Within DFT (r2SCAN), C4 Hf3 Mo1 (Cmmm) is found to have a V/N of 11.8 Å³/atom. MgNb6O16 (P1) (no spin) was studied in DFT (r2SCAN), where its V/N equals 12.0 Å³/atom. Within PBE0, Al1 C4 N14 Na1 O1 Si6 (P2₁) is found to have a V/N of 13.4 Å³/atom. Ta5 Ti3 (P-4m2) was studied in DFT (r2SCAN), where its V/N equals 17.8 Å³/atom.